Within r2SCAN meta-GGA, the (110) surface of half-Heusler TiNiSi (7.9 Å film) is found to have a computed E_g (direct) of 0.242 eV.
A two-dimensional crystal of rucklidgeite (PbBi2Te4) (R-3m) (2 layers) was studied in HSEsol, where its ionization potential (IP) equals 5.45 eV.